DFT results

Compound & Space group & Functional & Result & experiment \\
\hline
triclinic ordered Sc$_{2}$Hf$_{2.5}$Zr$_{0.5}$Co$_{2}$ & P1 & r2SCAN meta-GGA & calculated density 8.667 g cm⁻³; mean NN distance 2.572 Å; a 5.764 Å; b-axis length 6.577 Å; lattice parameter c 7.857 Å; mean separation ⟨d⟩ between zirconium and its 3 closest neighbors 2.598 Å & - \\
monoclinic ordered Hf$_{3.5}$Ti$_{0.5}$Mo$_{3}$ & Pm & r2SCAN meta-GGA & calculated density 12.01 g cm⁻³; mean NN distance 2.777 Å; a 7.563 Å; b-axis length 4.594 Å; lattice parameter c 7.963 Å; conventional unit cell angle β 110.5 ° & - \\
monoclinic Cu$_{2}$ZnSnSeSTe$_{2}$ & Cm & r2SCAN meta-GGA & calculated density 5.641 g cm⁻³; mean NN distance 2.421 Å; mean separation ⟨d⟩ between selenium and its 4 closest neighbors 2.520 Å; mean separation ⟨d⟩ between sulfur and its 4 closest neighbors 2.369 Å & - \\
orthorhombic perovskite lanthanum gallium oxide & - & HSE06 hybrid DFT & calculated density 7.210 g cm⁻³; mean NN distance 2.067 Å; a 5.513 Å; b-axis length 7.791 Å; lattice parameter c 5.504 Å; mean separation ⟨d⟩ between gallium and its 6 closest neighbors 1.987 Å & density = 7.208 g/cm³ (perovskite, from unit-cell volume), a = 3.875 Å (perovskite, on the paper's own axes) \\
monoclinic Sn$_{2}$PN$_{3}$ & P2$_{1}$ & r2SCAN meta-GGA & calculated density 6.379 g cm⁻³; mean NN distance 1.787 Å; a 5.372 Å; b-axis length 5.423 Å; lattice parameter c 5.548 Å; conventional unit cell angle β 91.24 ° & - \\
tetragonal TiAu$_{5}$Zn$_{4}$ & P4/mmm & r2SCAN meta-GGA & calculated density 13.49 g cm⁻³; mean NN distance 2.740 Å; mean separation ⟨d⟩ between titanium and its 14 closest neighbors 2.987 Å & - \\
trigonal CsTlTaCl$_{6}$ & P3m1 & r2SCAN meta-GGA & calculated density 4.625 g cm⁻³; mean NN distance 2.628 Å; a 7.110 Å; lattice parameter c 5.995 Å; mean separation ⟨d⟩ between cesium and its 12 closest neighbors 3.622 Å; mean separation ⟨d⟩ between thallium and its 12 closest neighbors 3.623 Å & - \\
monoclinic Sc$_{8}$P$_{2}$As$_{2}$Bi$_{3}$Sb & C2/m & r2SCAN meta-GGA & calculated density 5.932 g cm⁻³; mean NN distance 2.779 Å; a 13.96 Å; b-axis length 7.993 Å; lattice parameter c 8.119 Å; conventional unit cell angle β 125.3 ° & - \\
monoclinic ordered KNaZn$_{1.5}$Cd$_{0.5}$BiSb & Cm & r2SCAN meta-GGA & calculated density 5.145 g cm⁻³; mean NN distance 2.921 Å; a 20.53 Å; b-axis length 4.623 Å; lattice parameter c 8.067 Å; conventional unit cell angle β 112.7 ° & - \\
cubic HgPb$_{3}$Te$_{4}$ & Pm$\bar{3}$m & r2SCAN meta-GGA & calculated density 8.293 g cm⁻³; mean NN distance 3.219 Å; a 6.438 Å; mean separation ⟨d⟩ between lead and its 6 closest neighbors 3.219 Å; mean separation ⟨d⟩ between mercury and its 6 closest neighbors 3.219 Å & - \\
ZrSnPtSeS5 & Cm & r2SCAN+rVV10 & calculated density 5.370 g cm⁻³; mean NN distance 2.478 Å; a 18.36 Å; b-axis length 3.659 Å; lattice parameter c 5.932 Å; conventional unit cell angle β 91.01 ° & - \\
orthorhombic Ba$_{4}$Ag$_{3}$Al & Pmm2 & r2SCAN meta-GGA & calculated density 5.078 g cm⁻³; mean NN distance 3.145 Å; a 4.820 Å; b-axis length 4.932 Å; lattice parameter c 12.38 Å; mean separation ⟨d⟩ between silver and its 2 closest neighbors 2.873 Å & - \\
Cu3AgSi2S2Se4 & P1 & HSE06 hybrid DFT & calculated density 4.902 g cm⁻³; mean NN distance 2.274 Å; a 6.280 Å; b-axis length 6.765 Å; lattice parameter c 6.763 Å; mean separation ⟨d⟩ between copper and its 4 closest neighbors 2.424 Å & - \\
cubic Ac$_{3}$La & Pm$\bar{3}$m & r2SCAN meta-GGA & calculated density 7.790 g cm⁻³; mean NN distance 3.954 Å; mean separation ⟨d⟩ between actinium and its 12 closest neighbors 3.954 Å; mean separation ⟨d⟩ between lanthanum and its 12 closest neighbors 3.954 Å & - \\
trigonal Ba$_{9}$Bi$_{2}$AsO$_{3}$ & P$\bar{3}$m1 & r2SCAN meta-GGA & calculated density 6.265 g cm⁻³; mean NN distance 2.917 Å; a 7.635 Å; lattice parameter c 9.327 Å; mean separation ⟨d⟩ between bismuth and its 12 closest neighbors 3.828 Å; mean separation ⟨d⟩ between arsenic and its 12 closest neighbors 3.788 Å & - \\
monoclinic CoRhPtAl$_{4}$ & C2/m & r2SCAN meta-GGA & calculated density 7.806 g cm⁻³; mean NN distance 2.456 Å; a 13.51 Å; b-axis length 4.139 Å; lattice parameter c 7.183 Å; conventional unit cell angle β 100.1 ° & - \\